r2SCAN on PBEsol geometries run on cobalt disilicide in Fm-3m, Co lattice sites left vacant at random, 2.9 per 100 lattice sites, or 9% of the Co sites finished: density of states at the Fermi level = 0.29 states/(eV atom)
ωB97M-V without VV10//ωB97X-D3(BJ) run on gaseous ZnEt(OEt), name: ethoxo(ethyl)zinc (remark: not checked against measurements) finished: mean static electronic polarizability = 11.9 Å³
HSE06 on r2SCAN geometries run on amorphous In-Ga-Zn oxide (In:Ga:Zn = 1:3:2), In atom (bonded to 6 O; 3.87 Å from the defect) at an O vacancy holding two H (charge 0; as two H on metals; the missing O was bonded to 1 Ga and 3 Zn; nearest metals Ga at 1.8 Å, Zn at 2.0 Å, Zn at 2.2 Å, Zn at 2.2 Å and Ga at 3.0 Å) (remark: such values missed their lab check, which had only other elements; a learned potential made the glass; the sign means little, as η is near 1) finished: quadrupole coupling C_Q of ¹¹⁵In = 187 MHz
ωB97M-V//ωB97X-D3(BJ) run on dissociative electron ionisation of an isolated TaHCl2 molecule into TaCl2⁺, atomic hydrogen and 2 outgoing electrons (remark: not checked against measurements) finished: thermochemical threshold energy at 0 K = 10.87 eV